{"formula": "monoclinic InPt5", "sg": "C2/m", "xc": "SOGGA", "density of electronic states g(E) within roughly 0.4 eV on either side of the Fermi level [states/eV per atom]": 0.918}
{"formula": "orthorhombic GdSr2O4", "sg": "Pbam", "case": "(100) slab, thickness t = 6.1 Å", "xc": "HSE06", "remark": "doubtful: the cells may be in different spin or electronic states, so their differences needn't come from the stated change", "electron affinity (EA) [eV]": 4.76}